Relaxed structures from a DFT study of Si on S's site in Zn4SeS3 (P-43m)

They can include metastable forms and reference structures, such as a clean host or a free molecule. Learned potentials proposed many of the starting structures, and made any amorphous part.

A periodic cell (S35Se12SiZn48, charge +2), relaxed in r2SCAN:
96
Lattice="5.4591 10.9182 5.4591 5.4591 5.4591 -10.9182 -5.4591 10.9182 -5.4591" pbc="T T T"
Zn 1.218 17.626 -15.099
S 2.633 16.392 -13.672
Zn 1.345 15.01 -12.317
Zn 4.034 12.32 -12.186
Se 0.046 10.883 -10.889
S -2.65 13.601 -10.885
S 2.673 13.698 -10.883
Se 5.416 16.388 -10.922
Se -0.048 16.483 -10.922
S 2.752 19.064 -10.864
Se 5.471 21.826 -10.898
Se 5.402 10.863 -10.759
S 3.088 8.02 -10.731
Zn 6.829 12.349 -9.484
Zn 1.322 12.421 -9.501
Zn 4.046 15.004 -9.496
Zn -1.441 15.059 -9.479
Zn 4.101 20.414 -9.483
Zn 1.378 17.771 -9.438
Zn 3.912 9.773 -9.174
Si 4.49 7.426 -8.971
S 3.109 5.674 -8.34
S 0.051 8.18 -8.167
S -2.65 10.872 -8.214
S -0.081 13.691 -8.168
S 5.447 13.68 -8.157
S 5.497 19.054 -8.175
S 2.734 21.798 -8.178
S 5.489 24.518 -8.183
S 2.725 16.378 -8.147
S -0.016 19.099 -8.123
S 2.56 11.108 -8.015
Zn 6.727 20.622 -7.079
Zn 1.377 14.957 -6.852
Zn 4.088 23.179 -6.873
Zn 1.286 9.588 -6.77
Zn -1.446 12.321 -6.82
Zn 4.056 12.428 -6.793
Zn 6.89 14.978 -6.847
Zn 4.074 17.756 -6.821
Zn 1.415 20.416 -6.816
Zn 3.869 7.069 -6.548
Zn 7.191 9.815 -6.526
Se 0.047 5.457 -5.46
S -2.655 8.125 -5.465
S 8.176 13.589 -5.469
Se -0.049 16.318 -5.466
Se 5.387 10.888 -5.45
Se -0.073 10.965 -5.367
S -2.815 13.589 -5.407
S 2.715 13.69 -5.396
Se 5.507 16.378 -5.428
S 2.745 19.067 -5.446
S 2.566 8.325 -5.26
Zn 9.649 14.84 -4.193
Zn 6.865 12.266 -4.061
Zn -1.422 14.902 -4.061
Zn 1.402 17.675 -4.116
Zn 4.092 20.371 -4.076
Zn -1.448 9.508 -4.007
Zn 1.392 12.334 -4.021
Zn 4.065 15.011 -4.04
Zn 6.866 17.785 -4.046
Zn 1.317 6.854 -3.924
Zn 4.05 9.544 -3.914
S 5.478 13.624 -2.751
S 0.018 19.015 -2.823
S 0.038 2.707 -2.738
S 2.652 5.45 -2.659
S -2.643 5.461 -2.726
S 2.706 10.952 -2.667
S -0.02 13.646 -2.699
S -2.714 16.38 -2.741
S 2.736 16.363 -2.717
S -0.068 8.184 -2.635
Zn 1.548 20.233 -1.57
Zn 4.018 6.838 -1.368
Zn 1.379 9.523 -1.358
Zn -1.44 12.286 -1.45
Zn 4.071 12.31 -1.367
Zn 1.391 14.967 -1.395
Zn 4.09 17.733 -1.426
Zn -1.345 17.78 -1.414
Zn 1.345 4.02 -1.314
Zn 6.688 14.685 -1.155
Se 0.099 21.559 -0.252
S 2.7 8.177 0.016
Se 5.482 10.918 0.016
S 2.744 13.654 -0.002
Zn 1.418 12.288 1.349
Zn 4.076 9.485 1.375
Zn 6.908 12.261 1.439
Zn 4.093 14.937 1.388
Zn 1.452 17.761 1.387
S 2.72 10.883 2.688
Zn 4.175 12.157 3.95

A periodic cell (S17Se6SiZn24, charge +3, atomic moments summing to 0.5 μB), relaxed in r2SCAN:
48
Lattice="-5.4591 -5.4591 5.4591 -5.4591 5.4591 5.4591 -5.4591 0 -10.9182" pbc="T T T"
S -7.839 0.185 -8.358
Zn -9.714 -1.726 -6.588
Zn -7.034 1.232 -6.436
Se -10.811 0.045 -5.481
S -8.158 -2.79 -5.373
Se -5.371 -0.043 -5.441
S -8.22 2.762 -5.368
Zn -9.535 -4.24 -4.155
Zn -12.181 3.904 -4.181
Zn -6.774 -1.444 -4.023
Zn -9.499 1.406 -3.947
Si -11.935 -3.583 -3.567
S -8.095 0.002 -2.753
S -2.694 -0.041 -2.787
S -13.665 0.075 -2.683
S -10.899 2.72 -2.689
Zn -3.996 -1.435 -1.454
Zn -12.274 1.415 -1.373
Zn -6.783 1.416 -1.389
Zn -9.452 4.042 -1.426
Zn -9.126 -1.112 -1.093
Se -5.386 -0.043 -0.054
S -8.097 -2.775 0.009
Se -10.908 -0.037 -0.011
S -8.149 2.708 -0.041
Zn -9.457 -4.064 1.391
Zn -12.285 -1.4 1.437
Zn -6.781 -1.403 1.375
Zn -9.48 1.418 1.352
Zn -4.107 1.356 1.357
Zn -6.838 4.007 1.357
S -10.866 -2.758 2.699
S -5.403 -2.74 2.687
S -13.64 0.006 2.72
S -8.105 0.006 2.663
S -10.859 2.682 2.724
S -5.417 2.673 2.664
Zn -9.715 -1.128 3.751
Zn -6.724 -4.213 3.896
Zn -3.947 3.913 3.922
Zn -12.262 1.373 4.029
Zn -6.826 1.398 4.01
Se -5.373 5.269 5.28
S -8.147 2.691 5.411
Se -10.874 -0.028 5.469
S -7.819 -2.915 5.643
Zn -7.009 -1.012 6.727
Zn -9.476 1.418 6.801

A periodic cell (S35Se12SiZn48, charge +3, atomic moments summing to 0.5 μB), relaxed in r2SCAN:
96
Lattice="5.4591 10.9182 5.4591 5.4591 5.4591 -10.9182 -5.4591 10.9182 -5.4591" pbc="T T T"
S 2.676 16.409 -13.661
S 0.034 13.607 -13.637
Zn 4.055 12.362 -12.261
Zn 1.401 14.978 -12.344
Zn 1.759 20.753 -11.986
Se 0.041 10.91 -10.888
S -2.648 13.612 -10.884
S 2.706 13.686 -10.896
Se 0.053 16.392 -10.868
Se 5.443 16.387 -10.918
S 2.766 19.069 -10.884
S 3.069 8.016 -10.704
Zn 3.822 9.944 -9.605
Zn 1.349 12.422 -9.501
Zn 6.873 12.375 -9.48
Zn -1.401 15.014 -9.458
Zn 4.063 15.008 -9.505
Zn 4.103 20.424 -9.508
Zn 1.421 17.801 -9.428
Si 4.423 7.365 -9.011
S 3.073 5.675 -8.346
S 0.012 8.196 -8.172
S -2.663 10.904 -8.199
S 5.467 13.681 -8.174
S 2.752 16.383 -8.153
S 5.485 19.065 -8.191
S 2.748 21.808 -8.19
S 2.636 11.043 -8.087
S -0.031 13.683 -8.144
S 0.006 19.108 -8.144
Zn 6.633 20.706 -7.164
Zn 6.897 14.98 -6.865
Zn 4.076 23.192 -6.874
Zn 1.328 9.55 -6.829
Zn -1.413 12.327 -6.821
Zn 4.083 12.41 -6.825
Zn 1.416 14.99 -6.833
Zn 4.073 17.77 -6.821
Zn 1.424 20.428 -6.832
Zn 3.816 6.741 -6.404
Se 0.046 5.469 -5.46
S -2.659 8.168 -5.465
Se 5.417 10.903 -5.456
S 8.178 13.605 -5.475
Se -0.02 10.951 -5.419
S -2.789 13.617 -5.413
S 2.742 13.671 -5.423
Se -0.02 16.341 -5.45
Se 5.507 16.371 -5.449
S 2.745 19.087 -5.449
S 2.628 8.277 -5.336
Zn -4.122 12.177 -4.179
Zn 9.641 14.808 -4.18
Zn -1.39 14.923 -4.053
Zn 1.408 17.721 -4.089
Zn 4.066 20.407 -4.08
Zn -1.406 9.546 -4.041
Zn 4.077 9.527 -3.962
Zn 1.416 12.326 -4.041
Zn 6.874 12.282 -4.049
Zn 4.062 15.009 -4.05
Zn 6.771 17.791 -4.036
Zn 1.342 6.868 -3.949
S 0.043 2.725 -2.759
S 5.459 13.619 -2.754
S -2.694 16.394 -2.751
S 0.022 19.061 -2.785
S -2.653 5.483 -2.747
S 2.71 5.47 -2.69
S -0.039 8.219 -2.683
S 2.72 10.922 -2.703
S 0.011 13.646 -2.718
S 2.742 16.374 -2.72
Zn 1.535 20.29 -1.538
Zn 1.41 4.02 -1.392
Zn 4.067 6.854 -1.361
Zn 1.397 9.528 -1.365
Zn -1.384 12.306 -1.435
Zn 4.054 12.28 -1.389
Zn 1.411 14.976 -1.397
Zn 4.074 17.742 -1.413
Zn -1.34 17.785 -1.413
Zn 6.626 14.634 -1.113
Se 0.067 21.637 -0.182
Se 0.044 5.479 0.025
S 2.73 8.189 0.006
Se 5.485 10.916 0.003
S 2.755 13.653 -0.011
Se 0.026 16.376 0.012
Zn 4.085 9.496 1.373
Zn 1.427 12.309 1.351
Zn 6.904 12.259 1.411
Zn 4.082 14.952 1.379
Zn 1.448 17.79 1.363
S 2.729 10.9 2.689
Zn 4.191 12.183 3.898

A periodic cell (S17Se6SiZn24, charge +4), relaxed in HSE06:
48
Lattice="-5.4591 -5.4591 5.4591 -5.4591 5.4591 5.4591 -5.4591 0 -10.9182" pbc="T T T"
Zn -9.396 3.932 -6.976
Zn -9.686 -1.687 -6.634
Zn -7.09 1.179 -6.49
S -8.022 -2.698 -5.471
Se -10.827 0.034 -5.469
Se -5.358 -0.008 -5.487
Se -10.94 -5.377 -5.387
S -8.214 2.779 -5.389
Zn -9.001 -4.362 -4.319
Zn -12.256 3.858 -4.074
Zn -6.69 -1.391 -4.003
Zn -9.48 1.389 -3.973
Si -12.08 -3.85 -3.854
S -8.085 0.003 -2.775
S -2.717 -0.033 -2.764
S -13.652 0.053 -2.665
S -10.848 2.727 -2.709
S -5.383 2.667 -2.74
Zn -4.006 -1.414 -1.412
Zn -12.179 1.388 -1.413
Zn -6.803 1.417 -1.398
Zn -9.437 4.037 -1.41
Zn -9.105 -1.133 -1.12
S -8.084 -2.789 0.009
Se -10.873 -0.045 -0.006
Se -5.433 -0.037 -0.049
S -8.152 2.702 -0.03
Zn -6.88 4.047 1.35
Zn -9.456 -4.057 1.381
Zn -12.2 -1.457 1.433
Zn -6.809 -1.397 1.376
Zn -9.465 1.401 1.374
Zn -4.3 1.413 1.407
S -2.597 0.137 2.577
S -5.411 -2.734 2.682
S -8.109 -0.006 2.694
S -10.825 2.697 2.731
S -13.502 -0.053 2.78
S -5.499 2.78 2.771
Zn -6.828 -4.097 3.834
Zn -9.671 -1.199 3.816
Zn -12.181 1.403 4.073
Zn -6.856 1.388 4.05
S -8.153 2.705 5.447
Se -10.853 -0.043 5.501
S -8.057 -2.885 5.583
Zn -7.078 -1.056 6.647
Zn -9.483 1.404 6.826

A periodic cell (S17Se6SiZn24, charge +3, net moment 1 μB), relaxed in HSE06:
48
Lattice="-5.4591 -5.4591 5.4591 -5.4591 5.4591 5.4591 -5.4591 0 -10.9182" pbc="T T T"
Zn -6.868 -1.353 -9.503
S -8.157 0.071 -8.196
Zn -7.006 1.444 -6.726
S -8.164 -2.686 -5.493
Se -5.461 0.059 -5.534
S -8.362 2.685 -5.301
Zn -9.19 -4.354 -4.37
Zn -6.768 -1.38 -4.114
Zn -9.629 1.322 -3.935
S -8.082 0.037 -2.795
S -2.721 -0.008 -2.808
S -5.442 2.696 -2.769
S -10.958 2.754 -2.728
S -13.31 -0.403 -2.52
Si -11.627 -1.68 -1.839
Zn -4.031 -1.377 -1.478
Zn -6.782 1.407 -1.394
Zn -12.254 1.499 -1.368
Zn -9.555 4.062 -1.406
Zn -9.107 -1.242 -1.291
S -8.181 2.727 -0.074
S -8.116 -2.787 0
Se -11.001 -0.18 -0.025
Se -5.431 -0.042 -0.037
Zn -9.52 -4.078 1.364
Zn -6.83 -1.384 1.379
Zn -4.09 1.365 1.38
Zn -6.872 4.056 1.356
Zn -12.423 -1.529 1.525
Zn -9.355 1.497 1.454
S -5.436 -2.709 2.723
S -8.171 -0.018 2.692
S -10.888 2.704 2.662
S -5.474 2.718 2.661
S -13.634 0.001 2.768
Zn -6.858 -4.088 3.946
Zn -9.542 -1.408 3.949
Zn -4.015 -1.372 3.98
Zn -12.242 1.386 4.025
Zn -6.837 1.402 3.992
Zn -4.197 3.913 4.138
S -8.275 -2.835 5.315
Se -5.493 -5.433 5.427
Se -10.878 -0.046 5.429
Se -5.418 0.005 5.398
S -8.117 2.777 5.396
Zn -7.196 -1.182 6.314
Zn -9.773 1.733 6.511

A periodic cell (S17Se6SiZn24, charge +2), relaxed in HSE06 with forces of up to 0.20 eV/Å left:
48
Lattice="-5.4591 -5.4591 5.4591 -5.4591 5.4591 5.4591 -5.4591 0 -10.9182" pbc="T T T"
Zn -7.153 1.268 -7.225
S -8.015 -2.626 -5.583
S -8.221 2.618 -5.605
Se -10.892 0.002 -5.458
Se -5.398 0.228 -5.42
Zn -9.12 -4.301 -4.606
Zn -6.867 -1.309 -4.006
Zn -9.494 1.378 -4.045
S -5.469 -2.664 -2.757
S -10.854 2.788 -2.788
S -2.695 -0.053 -2.664
S -8.242 -0.031 -2.692
S -5.487 2.708 -2.714
S -8.664 -4.919 -2.46
Si -10.372 -3.583 -1.875
Zn -12.21 1.408 -1.534
Zn -4.065 -1.408 -1.369
Zn -6.931 1.397 -1.398
Zn -6.824 -3.851 -1.282
Zn -9.624 4.055 -1.298
Zn -9.414 -1.48 -1.236
Se -5.501 0.012 -0.059
Se -10.915 0.044 -0.008
S -8.225 2.759 -0.017
S -8.036 -2.64 0.26
Zn -11.991 -1.819 0.975
Zn -4.158 1.423 1.31
Zn -9.514 1.433 1.428
Zn -6.878 4.081 1.374
Zn -6.749 -1.266 1.543
Zn -9.362 -4.021 1.554
S -2.941 -0.155 2.548
S -5.488 2.731 2.681
S -5.453 -2.752 2.763
S -8.194 0.062 2.763
Zn -6.859 -4.052 4.036
Zn -9.568 -1.343 4
Zn -4.108 4.028 3.988
Zn -4.108 -1.451 4.063
Zn -6.85 1.439 4.058
S -8.248 -2.74 5.393
Se -10.959 0.017 5.423
Se -5.468 5.437 5.416
S -8.188 2.711 5.457
Zn -7.21 -1.105 6.538
Zn -9.572 1.429 6.826
Zn -6.868 4.028 6.825
S -8.227 0.035 8.201

A periodic cell (S17Se6SiZn24, charge +1, net moment 1 μB), relaxed in HSE06:
48
Lattice="-5.4591 -5.4591 5.4591 -5.4591 5.4591 5.4591 -5.4591 0 -10.9182" pbc="T T T"
Zn -6.882 -1.383 -9.487
Zn -7.191 1.504 -6.934
Zn -9.559 -1.455 -6.802
Se -5.445 0.231 -5.715
S -8.05 -2.695 -5.527
Se -10.946 -5.36 -5.351
S -8.315 2.762 -5.407
Se -10.973 -0.221 -5.235
Zn -6.743 -1.297 -4.18
Zn -9.257 -4.057 -4.121
Zn -9.563 1.357 -4.011
S -8.072 0.037 -2.8
Si -10.787 -2.749 -2.723
S -2.738 -0.011 -2.749
S -10.912 2.749 -2.736
Zn -9.482 4.096 -1.46
Zn -9.231 -1.378 -1.379
Zn -4.045 -1.412 -1.406
Zn -12.245 1.359 -1.437
Zn -6.82 1.44 -1.406
Se -10.84 -0.074 -0.083
S -8.063 -2.762 0.025
Se -5.485 -0.028 -0.029
S -8.19 2.752 -0.034
Zn -12.258 -1.436 1.339
Zn -9.48 -4.053 1.358
Zn -6.824 -1.384 1.442
Zn -9.486 1.386 1.357
Zn -4.177 1.374 1.403
Zn -6.86 4.039 1.408
S -10.878 2.766 2.642
S -10.889 -2.747 2.683
S -13.524 -0.029 2.7
S -8.18 0.004 2.743
S -2.86 -0.039 2.725
S -5.481 -2.745 2.769
S -5.512 2.69 2.808
Zn -9.554 -1.385 4.019
Zn -12.223 1.408 4.02
Zn -6.893 -4.076 4.065
Zn -4.191 4.101 4.129
Zn -6.873 1.317 4.165
S -8.313 -2.794 5.426
Se -10.907 -0.016 5.468
S -8.187 2.722 5.489
Zn -7.221 -1.491 6.934
Zn -9.557 1.419 6.865
S -8.292 0.024 8.273

A periodic cell (S17Se6SiZn24, net moment 2 μB), relaxed in HSE06:
48
Lattice="-5.4591 -5.4591 5.4591 -5.4591 5.4591 5.4591 -5.4591 0 -10.9182" pbc="T T T"
Zn -6.865 -1.381 -9.502
Zn -7.045 1.426 -6.891
Zn -9.556 -1.432 -6.809
Se -5.457 0.073 -5.553
S -8.1 -2.717 -5.5
Se -10.914 -5.389 -5.378
Se -10.973 -0.065 -5.39
S -8.273 2.742 -5.43
Zn -6.793 -1.359 -4.11
Zn -9.329 -4.034 -4.038
Zn -9.555 1.37 -4.045
S -8.11 0.038 -2.771
Si -10.916 -2.739 -2.737
S -2.728 -0.009 -2.732
S -10.915 2.735 -2.737
Zn -9.32 -1.424 -1.436
Zn -4.056 -1.409 -1.407
Zn -12.276 1.372 -1.426
Zn -6.831 1.432 -1.405
Zn -9.509 4.078 -1.425
Se -10.861 -0.063 -0.076
S -8.108 -2.757 0.026
Se -5.472 -0.013 -0.018
S -8.192 2.736 -0.016
Zn -12.277 -1.434 1.343
Zn -9.502 -4.073 1.372
Zn -6.84 -1.388 1.425
Zn -9.519 1.38 1.363
Zn -4.106 1.388 1.4
Zn -6.862 4.05 1.401
S -10.893 -2.738 2.697
S -13.555 -0.05 2.722
S -8.187 0.011 2.725
S -2.82 -0.047 2.727
S -10.902 2.73 2.694
S -5.482 -2.736 2.755
S -5.476 2.729 2.757
Zn -9.537 -1.386 4.027
Zn -6.873 -4.072 4.08
Zn -12.27 1.385 4.051
Zn -6.857 1.379 4.091
Zn -4.121 4.1 4.098
S -8.268 -2.755 5.423
Se -10.905 -0.013 5.471
S -8.183 2.737 5.467
Zn -7.056 -1.427 6.891
Zn -9.546 1.434 6.856
S -8.264 0.042 8.219

A periodic cell (S17Se6SiZn24, charge -1, net moment 1 μB), relaxed in HSE06:
48
Lattice="-5.4591 -5.4591 5.4591 -5.4591 5.4591 5.4591 -5.4591 0 -10.9182" pbc="T T T"
Zn -6.85 -1.361 -9.505
S -8.202 0.004 -8.17
Zn -9.513 -1.392 -6.836
Zn -6.925 1.53 -6.817
S -8.086 -2.716 -5.548
Se -5.481 0.013 -5.476
S -8.284 2.745 -5.384
Zn -9.457 -3.938 -4.126
Zn -6.85 -1.388 -4.062
Zn -9.553 1.349 -4.024
S -5.467 2.719 -2.765
Si -10.902 -2.729 -2.737
S -5.457 -2.728 -2.718
S -8.178 -0.016 -2.706
S -2.729 -0.028 -2.734
S -10.914 2.739 -2.736
Zn -6.869 -4.074 -1.408
Zn -4.063 -1.402 -1.387
Zn -12.274 1.35 -1.446
Zn -6.862 1.404 -1.42
Zn -9.523 4.1 -1.423
Zn -9.456 -1.53 -1.337
Se -16.356 0.001 -0.004
Se -10.879 -0.011 -0.005
Se -5.468 0.003 -0.002
S -8.19 2.745 -0.02
S -8.095 -2.765 0.098
Zn -9.521 -4.089 1.385
Zn -12.318 -1.39 1.371
Zn -9.53 1.42 1.383
Zn -4.051 1.382 1.396
Zn -6.852 4.056 1.381
Zn -6.822 -1.382 1.452
S -13.632 0.004 2.698
S -8.187 0.034 2.727
S -5.46 2.724 2.71
S -5.448 -2.739 2.757
Zn -9.555 -1.382 4.001
Zn -6.854 -4.091 4.064
Zn -6.841 1.413 4.077
S -8.279 -2.767 5.354
Se -10.91 0.005 5.452
Se -5.495 -0.025 5.468
S -8.185 2.743 5.47
Zn -6.932 -1.54 6.803
Zn -9.516 1.405 6.87
S -8.197 -0.014 8.156
Zn -9.526 -1.393 9.507

A periodic cell (S17Se6SiZn24, charge -2), relaxed in HSE06:
48
Lattice="-5.4591 -5.4591 5.4591 -5.4591 5.4591 5.4591 -5.4591 0 -10.9182" pbc="T T T"
Zn -6.846 -1.376 -9.523
Zn -6.817 1.408 -6.901
Zn -9.532 -1.421 -6.81
S -8.157 -2.76 -5.493
Se -5.481 -0.072 -5.407
S -8.219 2.701 -5.436
Zn -9.527 1.385 -4.053
Zn -9.558 -4.049 -4.026
Zn -12.272 -1.431 -4.029
Zn -6.912 -1.426 -4.032
Si -10.917 -2.744 -2.734
S -5.484 -2.727 -2.68
S -2.728 -0.018 -2.735
S -8.153 0.05 -2.705
S -10.916 2.734 -2.736
Zn -6.92 -4.072 -1.396
Zn -14.923 -1.425 -1.438
Zn -9.563 -1.432 -1.438
Zn -4.07 -1.39 -1.391
Zn -12.303 1.387 -1.416
Zn -6.835 1.43 -1.414
Zn -9.528 4.082 -1.406
Se -10.895 0.048 0.034
Se -5.458 0.012 0.005
S -8.181 2.739 0.004
S -8.151 -2.718 0.055
Zn -12.302 -1.422 1.344
Zn -9.517 -4.086 1.357
Zn -6.85 -1.39 1.426
Zn -9.545 1.442 1.417
Zn -3.996 1.386 1.386
Zn -6.844 4.069 1.383
S -10.891 -2.733 2.697
S -13.602 -0.069 2.714
S -2.774 -0.07 2.735
S -8.188 0.038 2.725
S -5.432 2.729 2.672
S -5.483 -2.733 2.754
Zn -9.526 -1.39 4.026
Zn -6.831 1.442 4.034
Zn -6.857 -4.086 4.092
S -8.223 -2.718 5.394
Se -10.918 0.014 5.444
Se -5.48 0.05 5.416
S -8.194 2.737 5.448
Se -5.433 5.39 5.399
Zn -9.541 1.429 6.865
S -8.218 0.053 8.155

A periodic cell (S17Se6SiZn24, charge -1, net moment 1 μB), relaxed in HSE06:
48
Lattice="-5.4591 -5.4591 5.4591 -5.4591 5.4591 5.4591 -5.4591 0 -10.9182" pbc="T T T"
Zn -6.848 -1.37 -9.506
Zn -6.949 1.529 -6.878
Zn -9.509 -1.403 -6.825
S -8.088 -2.729 -5.542
Se -5.485 0.04 -5.506
Se -10.955 -0.052 -5.421
S -8.269 2.738 -5.407
Zn -9.473 -3.984 -4.141
Zn -6.856 -1.374 -4.079
Zn -9.539 1.35 -4.03
Si -10.834 -2.734 -2.738
S -5.466 -2.71 -2.723
S -8.163 0.002 -2.706
S -2.735 -0.03 -2.742
S -10.907 2.732 -2.742
Zn -6.877 -4.063 -1.413
Zn -4.061 -1.406 -1.389
Zn -12.267 1.354 -1.442
Zn -6.856 1.42 -1.418
Zn -9.521 4.103 -1.43
Zn -9.472 -1.483 -1.333
Se -10.875 0.014 0.019
Se -5.478 -0.008 -0.008
S -8.194 2.75 -0.02
S -8.106 -2.749 0.085
Zn -9.517 -4.082 1.373
Zn -12.31 -1.397 1.366
Zn -9.523 1.436 1.404
Zn -4.063 1.373 1.383
Zn -6.85 4.049 1.388
Zn -6.827 -1.391 1.452
S -10.916 -2.737 2.692
S -13.62 -0.006 2.693
S -8.183 0.029 2.733
S -2.76 -0.005 2.734
S -5.459 2.707 2.714
S -5.446 -2.737 2.762
Zn -9.547 -1.386 4.01
Zn -4.068 4.054 4.041
Zn -6.861 -4.091 4.056
Zn -6.836 1.393 4.091
S -8.266 -2.768 5.372
Se -10.914 0.001 5.45
Se -5.451 5.441 5.432
S -8.181 2.734 5.473
Zn -6.956 -1.55 6.858
Zn -9.522 1.405 6.867
S -8.204 -0.008 8.166

A periodic cell (S17Se6SiZn24, charge +1, net moment 3 μB), relaxed in HSE06:
48
Lattice="-5.4591 -5.4591 5.4591 -5.4591 5.4591 5.4591 -5.4591 0 -10.9182" pbc="T T T"
Zn -7.002 1.272 -6.743
S -8.155 -2.711 -5.479
Se -10.903 0.001 -5.462
Se -5.423 0.003 -5.473
S -8.217 2.746 -5.45
Zn -9.369 -4.188 -4.188
Zn -6.821 -1.402 -4.062
Zn -9.535 1.403 -4.042
S -8.151 0.018 -2.76
Si -10.916 -2.728 -2.735
S -2.728 -0.008 -2.734
S -10.917 2.738 -2.734
Zn -6.818 -4.06 -1.406
Zn -4.054 -1.399 -1.401
Zn -12.299 1.402 -1.426
Zn -6.833 1.414 -1.391
Zn -9.503 4.044 -1.411
Zn -9.361 -1.279 -1.285
S -8.151 -2.749 0.009
Se -10.931 0.001 -0.007
Se -5.46 -0.01 -0.009
Se -0.034 0.003 0.004
S -8.184 2.725 -0.009
Zn -9.499 -4.058 1.407
Zn -12.293 -1.427 1.395
Zn -6.842 -1.384 1.413
Zn -9.5 1.402 1.395
Zn -4.098 1.398 1.396
Zn -6.862 4.06 1.393
S -10.906 -2.738 2.718
S -5.47 -2.737 2.732
S -13.609 -0.02 2.737
S -8.188 -0.002 2.727
S -2.763 -0.019 2.712
S -10.9 2.727 2.717
S -5.473 2.726 2.733
Zn -6.876 -4.058 4.044
Zn -9.536 -1.386 4.04
Zn -4.082 -1.426 4.054
Zn -6.876 1.404 4.057
Zn -4.094 4.057 4.054
S -8.223 -2.749 5.441
Se -10.915 -0.009 5.46
S -8.194 2.725 5.46
Zn -7.014 -1.278 6.735
Zn -9.544 1.414 6.843
Zn -6.872 4.043 6.861
S -8.224 0.018 8.209

A periodic cell (S17Se6SiZn24, charge +4), relaxed in DD-RSH-CAM with forces of up to 0.15 eV/Å left:
48
Lattice="-5.4591 -5.4591 5.4591 -5.4591 5.4591 5.4591 -5.4591 0 -10.9182" pbc="T T T"
Zn -9.665 -1.666 -6.656
Zn -7.088 1.192 -6.492
S -8.017 -2.683 -5.471
Se -10.815 0.037 -5.472
Se -5.354 -0.004 -5.498
Se -10.95 -5.367 -5.382
S -8.219 2.794 -5.385
Zn -9.006 -4.346 -4.309
Zn -12.261 3.859 -4.076
Zn -6.678 -1.389 -4.005
Zn -9.48 1.396 -3.974
Si -12.09 -3.862 -3.866
S -8.087 -0.001 -2.786
S -2.721 -0.037 -2.765
S -13.653 0.058 -2.651
S -10.847 2.735 -2.709
S -5.375 2.659 -2.733
Zn -4.008 -1.417 -1.412
Zn -12.178 1.396 -1.409
Zn -6.806 1.411 -1.403
Zn -9.433 4.036 -1.408
Zn -9.122 -1.151 -1.14
Se -5.437 -0.041 -0.053
S -8.088 -2.797 0.004
Se -10.884 -0.055 -0.01
S -8.154 2.693 -0.03
Zn -6.883 4.046 1.346
Zn -9.456 -4.063 1.378
Zn -12.198 -1.461 1.444
Zn -6.812 -1.402 1.37
Zn -9.468 1.39 1.372
Zn -4.309 1.414 1.406
S -2.598 0.142 2.569
S -5.408 -2.727 2.678
S -8.104 -0.009 2.696
S -10.822 2.69 2.732
S -13.5 -0.05 2.787
S -5.505 2.788 2.775
Zn -6.83 -4.094 3.829
Zn -9.65 -1.218 3.832
Zn -3.955 3.949 3.956
Zn -12.175 1.397 4.08
Zn -6.852 1.387 4.052
S -8.157 2.701 5.445
Se -10.843 -0.052 5.509
S -8.054 -2.89 5.587
Zn -7.07 -1.055 6.656
Zn -9.482 1.403 6.831

A periodic cell (S17Se6SiZn24, charge +3, net moment 1 μB), relaxed in DD-RSH-CAM with forces of up to 0.17 eV/Å left:
48
Lattice="-5.4591 -5.4591 5.4591 -5.4591 5.4591 5.4591 -5.4591 0 -10.9182" pbc="T T T"
Zn -6.867 -1.351 -9.507
S -8.153 0.075 -8.203
Zn -7.006 1.44 -6.727
S -8.171 -2.678 -5.485
Se -5.456 0.062 -5.541
S -8.361 2.693 -5.305
Zn -9.212 -4.332 -4.346
Zn -6.762 -1.378 -4.119
Zn -9.628 1.322 -3.935
S -8.071 0.042 -2.802
S -2.722 -0.014 -2.809
S -5.44 2.694 -2.773
S -10.961 2.755 -2.729
S -13.324 -0.386 -2.525
Si -11.645 -1.643 -1.84
Zn -4.03 -1.386 -1.478
Zn -6.775 1.407 -1.392
Zn -12.262 1.504 -1.364
Zn -9.556 4.061 -1.408
Zn -9.095 -1.243 -1.292
S -8.186 2.722 -0.08
S -8.109 -2.796 0.004
Se -10.999 -0.184 -0.03
Se -5.433 -0.055 -0.036
Zn -6.876 4.053 1.347
Zn -9.518 -4.082 1.364
Zn -6.829 -1.391 1.389
Zn -4.097 1.361 1.377
Zn -9.367 1.482 1.44
Zn -12.425 -1.522 1.53
S -5.429 -2.713 2.733
S -8.173 -0.019 2.694
S -10.889 2.698 2.66
S -5.477 2.722 2.655
S -13.638 0.01 2.778
Zn -6.86 -4.092 3.942
Zn -9.542 -1.414 3.948
Zn -4.009 -1.367 3.978
Zn -12.231 1.379 4.033
Zn -6.83 1.398 3.988
Zn -4.205 3.922 4.136
S -8.28 -2.847 5.314
Se -5.499 -5.421 5.431
Se -10.863 -0.055 5.439
Se -5.41 0.002 5.399
S -8.107 2.771 5.395
Zn -7.206 -1.177 6.307
Zn -9.755 1.72 6.527

A periodic cell (S17Se6SiZn24, charge +2), relaxed in DD-RSH-CAM with forces of up to 0.10 eV/Å left:
48
Lattice="-5.4591 -5.4591 5.4591 -5.4591 5.4591 5.4591 -5.4591 0 -10.9182" pbc="T T T"
Zn -7.175 1.277 -7.25
S -8 -2.606 -5.589
S -8.226 2.628 -5.616
Se -10.891 -0.012 -5.438
Se -5.408 0.256 -5.437
Zn -9.103 -4.299 -4.624
Zn -9.491 1.39 -4.051
Zn -6.862 -1.297 -4.006
S -5.463 -2.665 -2.764
S -10.848 2.8 -2.789
S -2.698 -0.06 -2.668
S -8.262 -0.033 -2.692
S -5.496 2.72 -2.705
S -8.643 -4.92 -2.475
Si -10.37 -3.61 -1.909
Zn -12.204 1.418 -1.539
Zn -4.062 -1.415 -1.364
Zn -6.945 1.4 -1.404
Zn -6.822 -3.843 -1.282
Zn -9.614 4.072 -1.306
Zn -9.412 -1.483 -1.225
Se -5.51 0.014 -0.069
Se -10.923 0.038 -0.009
S -8.23 2.767 -0.017
S -8.028 -2.634 0.279
Zn -12.009 -1.809 0.987
Zn -4.164 1.421 1.3
Zn -9.514 1.428 1.424
Zn -6.874 4.081 1.371
Zn -9.367 -4.014 1.566
Zn -6.733 -1.259 1.56
S -2.959 -0.165 2.536
S -5.489 2.723 2.679
S -5.454 -2.768 2.77
S -8.198 0.062 2.768
Zn -6.863 -4.063 4.041
Zn -9.564 -1.346 4.009
Zn -4.121 4.033 3.987
Zn -4.115 -1.454 4.068
Zn -6.839 1.426 4.065
S -8.242 -2.745 5.398
Se -10.961 0.022 5.416
Se -5.467 5.443 5.428
S -8.189 2.696 5.457
Zn -7.183 -1.141 6.577
Zn -9.57 1.416 6.832
Zn -6.871 4.029 6.821
S -8.218 0.031 8.212
